{"compound": "zinc-blende BN", "system": "B-site C paired with B-site C (CB–CB), charge -1, spin 1/2, about C1 symmetry, nucleus: C with 2 N at 1.43 to 1.44 Å and 1 C at 1.45 Å, part of the defect and with the most spin", "method": "hybrid DFT (HSE06)", "remark": "this charge is never the stable one", "A(¹³C) principal value (smallest in magnitude) [MHz]": 584, "¹³C hyperfine principal value A_2 (intermediate in magnitude) [MHz]": 589, "principal ¹³C hyperfine coupling constant of largest magnitude [MHz]": 747, "core spin-polarisation contribution to the ¹³C Fermi contact term [MHz]": -54.7}
{"compound": "dissociation of adsorbed Si₂H₆ into SiH₃SiH₂* and H* on Si-terminated NbSi₂(10-12) bearing 7.8 CH₃ per nm²", "system": "simulation cell of 1.53 nm² in the surface plane", "method": "r2SCAN+rVV10//rev-vdW-DF2", "remark": "the same calculation in rev-vdW-DF2 missed its lab check on clean surfaces' barriers; the surface itself rearranges; the layer rearranges into a higher form than its reference, and a lower one may exist; may include a further rebuilding of the surface; any barrier to entering the layer is left out; only an estimate, as no saddle converged", "transition-state energy referenced to the vapor-phase reactant [eV]": -0.20}
{"compound": "O substituting for N at the (10-11) twin boundary in WC-type TaN", "system": "substituting for N 0.9 Å from the boundary plane, one solute atom per 0.90 nm²", "method": "DFT (r2SCAN)", "remark": "not checked against measurements", "ΔE_seg from a substitutional site in bulk TaN (negative = attractive) [eV]": -0.68}
{"compound": "beta-Ga₂O₃", "space_group": "C2/m, no. 12", "system": "interstitial H paired with O-site N (Hᵢ–N_O), O site, CN = 3 (Ga), d_avg = 1.87 Å, M = 1 μB (q = +1), 0 μB (q = 0), metastable at q = +1", "method": "HISS", "remark": "one charge is never the lowest (negative U); such barriers missed their lab check, and real ones can be far lower", "E_b,n (classical, CC diagram, q = +1 before capture) [eV]": 1.06}
{"compound": "rhombohedral ZnInGaO₄", "space_group": "R3m, no. 160", "system": "In-site Sn (SnIn), modeled as ordered, q = +1 defects at 1E20/cm³, no phonon scattering by electrons or holes", "method": "r2SCAN + T-matrix and Boltzmann transport", "remark": "this method missed its lab check on dopants that give free carriers; the defect's scattering is probably a little low; the real, disordered material conducts heat much less well", "average phonon-defect relaxation rate 1/τ at 1.5 THz, force-constant change only [ns⁻¹]": 0.18}
{"compound": "cubic TaC", "space_group": "Fm-3m, no. 225", "system": "vacancy-mediated Os diffusion, replacing tantalum, with a tantalum-site vacancy as its partner", "method": "DFT (r2SCAN)", "remark": "this method missed its lab check", "activation energy for diffusion with a frozen-in vacancy concentration [eV]": 4.37}
{"compound": "amorphous Ga-Zn oxide (Ga:Zn = 1:2)", "system": "O atom (neighbours Ga at 1.87 Å (which has 4 O), Zn at 1.98 Å (4 O), Zn at 2.00 Å (4 O), Zn at 2.09 Å (4 O)), defect-free, quenched sample 2, 1 eV broadening, energy scale calibrated to ZnO's measured peak", "method": "r2SCAN with half a core hole", "remark": "not checked against measurements; a learned potential made the glass", "X-ray absorption cross section at the single peak of the oxygen K edge [Mb]": 1.61}
{"compound": "reaction Ni(iPr-dad)2(g) + 2 H2(g) → Ni(s) + 4 C2H4(g) + 4 HCN(g) + 4 CH4(g)", "system": "iPr-dad: 1,4-diisopropyl-1,4-diazabutadiene", "method": "r2SCAN+rVV10//rev-vdW-DF2", "remark": "this method missed its lab check, putting depositions too far uphill", "reaction energy (electronic) [eV]": 6.93, "Δ_rG at 200 °C, p_i = 1 bar for every gas [eV]": -0.92, "Δ_rG at 300 °C, p_i = 1 bar for every gas [eV]": -2.42, "Δ_rG at 400 °C, p_i = 1 bar for every gas [eV]": -3.90}
{"compound": "hydroxylated α-cristobalite SiO₂(101) (single silanols, 4.9 OH/nm²)", "system": "C atom (in C5H7NiO2; bonded to O and 2 C; one of 2 alike) of the adsorbed product of the step O-H* + Ni(acac)2 → O-Ni(acac)* + Hacac, surface coverage 0.61 nm⁻²", "method": "PBEsol ΔSCF on r2SCAN+rVV10 geometries", "remark": "its lab check passed, but had no case like this; the product may have lower forms", "C 1s core-level binding energy (CLBE, from the surface's pre-adsorption vacuum level, aligned to one measured peak) [eV]": 292.50}
{"compound": "In-Ga-Zn oxide (amorphous, 1:1:2 metal atomic ratio)", "system": "In atom (with a share of the trapped electrons; neighbours O at 2.14, 2.20 and 2.21 Å; nearest metal Zn at 2.57 Å; 1.72 Å from the defect) at an O vacancy holding one H (charge -1; as H on metal; the missing O was bonded to 1 In, 1 Ga and 2 Zn; nearest metals In at 1.7 Å, Zn at 2.1 Å, Zn at 2.2 Å, Ga at 2.6 Å and Ga at 3.5 Å)", "method": "HSE06 ΔSCF on r2SCAN geometries", "remark": "not checked against measurements; a learned potential made the glass; metals trap two of the electrons, and in HSE06 such forms are almost never as stable as charge +1; without the cell's charged background, about 0.2 eV higher per unit of positive charge", "E_B(In 3d) − ⟨E_B(In 3d, defect-free film)⟩ [eV]": -0.14}
{"compound": "Al₂O₃ (amorphous, 7.2 surface OH per nm²)", "system": "N atom (bonded to 2 H and C, and to Al of the surface; donating an H bond to O) of intact adsorbed (3-aminopropyl)triethoxysilane, surface coverage 0.45 nm⁻²", "method": "HSE06 ΔSCF on r2SCAN+rVV10 geometries", "remark": "not checked against measurements; one small patch, and a learned potential made the glass; the surface is metastable, as it has a lower form", "core-level N 1s binding-energy shift (relative to N bonded to 2 H and C in gaseous APTES) [eV]": 0.73}
{"compound": "precursor complex in the gas-phase ligand metathesis of In(CH₃)₂F with Al(CH₃)₃ giving In(CH₃)₃ and Al(CH₃)₂F", "system": "singlet state", "method": "PBE0-D3(BJ)//ωB97X-D3(BJ)", "remark": "not checked against measurements", "ΔH(298 K) relative to separated reactants [kJ/mol]": -41.4}